DFT results

At the PET-OMat-S (machine-learned potential) level, the (111) barium surface [Fm-3m] (film 3.6 angstroms in thickness) shows an E_surf of 0.30 J/m^2.

At the PW91 level, the (100) RuPb2 surface [P42/mnm] (film 6.7 angstroms in thickness) (remark: doubtful: it includes the strain energy of another functional's geometry) shows an E_surf of 0.78 J/m^2.

At the DFT (PBEsol) level, the (11-20) MgZn2S3 surface [R3m] (film 5.8 angstroms in thickness) shows an E_surf of 0.54 J/m^2.

According to DFT (PBEsol), the (010) GeSiO4 surface [Cmmm] (film 12.3 angstroms in thickness) has an E_surf of 1.14 J/m^2.

According to PBE+D3(BJ), the (110) surface plane of vacancy-ordered double perovskite cesium hexachloroplumbate(IV) (film 7.7 angstroms in thickness) (remark: doubtful: it includes the strain energy of another functional's geometry) has an E_surf of 0.17 J/m^2.

According to DFT (PBEsol), the (11-20) LiAgF2 surface [P63/mmc] (film 5.9 angstroms in thickness) has an E_surf of 0.52 J/m^2.

At the DFT (PBE) level, the (110) beta-nickel monoaluminide surface (film 6.1 angstroms in thickness) shows an E_surf of 1.59 J/m^2.

According to PBEsol+D3(BJ), the (001) surface of Sb2O3 [Pccn] (10.8 Å film) (remark: doubtful: it includes the strain energy of another functional's geometry) has an E_surf of 1.22 J/m^2.